crystal & space group & functional & formation energy [eV per atom] \\
\hline
TiMo & Pm-3m & MACE-MPA-0 (machine-learned potential) & -0.04 \\